* diamond cubic elemental silicon (space group No. 227), Pt(Si)–S(Si) center, charge 0, spin 1, about C3v symmetry, nucleus: S with 3 Si at 2.32 Å and 1 Pt at 2.42 Å, part of the defect, 2.42 Å from the atom with the most spin: PBEsol on HSE06 geometries (remark: the ground state is unsure; a mean over unlike nuclei or directions; not a gapped ground state in this method; sensitive to the k-mesh; rough, as it's sensitive to the k-mesh; the isotropic part lacks core polarization) isotropic ³³S hyperfine coupling a 58.0 MHz, axial ³³S hyperfine coupling b (A∥ = a + 2b) -0.02 MHz
* clean InN (10-10), reaction PH3(g) → PH2* + H* (dissociative adsorption; PH2 goes to the N atom and H to the In atom) at two bonded surface atoms (bare In and bare N), periodic surface cell, 1.61 nm²: r2SCAN+rVV10 P-N distance at the transition state (a bond that the reaction forms) 1.65 Å, H-In distance at the transition state (a bond that the reaction forms) 2.17 Å, P-H distance at the transition state (a bond that the reaction breaks) 1.68 Å, lower bound on the transition state's imaginary frequency 678 cm-1